At the r²SCAN level, Y2WO6 (C2/m) (remark: doubtful) shows an effective mass of electrons of 1.39 mₑ.
At the HSE06 level, LiYTi2O6 (R3) shows an effective mass of electrons of 2.69 mₑ.
At the r2SCAN+rVV10 level, C9H5N (P-1) (+1.5% equibiaxial strain in (010)) (remark: doubtful: the cell may not be fully relaxed) shows an effective mass of electrons of 2.25 mₑ.
At the r²SCAN level, Ga2Al2NP3 (Cm) (+2% biaxial strain in the (100) plane) shows an effective mass of electrons of 0.34 mₑ.